First-principles data

Crystal  Space group  Case  Method  Result
PdAu2Sn2Sb2  C2/m  (110) surface, 11.9 Å film  r2SCAN+SOC  work function φ 4.52 eV
Sc4AgCu  P4/mmm  Au incorporated on the Cu sublattice (AuCu), 1 in 4  GGA-PBEsol  density of states N(E) averaged over approximately E_F ± 0.4 eV 1.291 states/eV per atom; spin polarization near the Fermi level 6.91 %; net spin magnetic moment per cell 6.877 Bohr magnetons; largest single-site spin moment (m_max) 0.328 Bohr magnetons
wurtzite InP  P63mc  Bi substituting for In, 1 in 24  r²SCAN  lattice constant a 4.187 Å; unit-cell edge length c 6.868 Å; mean dopant–neighbour distance over the 4 closest atoms 2.762 Å; volume change per atom 1.226 %
MgAgInSe3  Cm  (010) surface, 4.2 Å film  LAK  IP 5.91 eV
(11-20) Zr2TiN surface  P63/mmc  4.8 Å film  HISS  work function φ 3.01 eV
Nb5S2  I4/mmm  neutral interstitial O atom (O_{i}), 35-atom cell  BEEF-vdW  density of states N(E) averaged over approximately E_F ± 0.4 eV 0.676 states/eV per atom
Mg2Ru2P  C2/m  -  r²SCAN  lattice constant a 8.491 Å; unit-cell parameter b 8.491 Å; unit-cell edge length c 4.340 Å
(100) Cd3Zn2S3Se2 surface  Imm2  6.0 Å film  HISS  IP 6.36 eV